Simulation summary

Task: estimate the DFT (PBEsol) result for orthorhombic Cu₂CoSnS₄ (copper cobalt tin sulfide) [Fmm2] (+2% uniaxial strain along [010]).
Answer: d_max from Co to its first coordination shell 2.213 Å and mean transverse normal strain -0.696 %

Q: What does HSE06+D3(BJ) give for hexagonal InGa₂Sb₃ (indium gallium antimonide) [P6₃mc] (remark: doubtful: the step to a band edge, which was taken from another method's bands, may not hold here)?
A: The calculated VBM–CBM gap is 0.0 eV.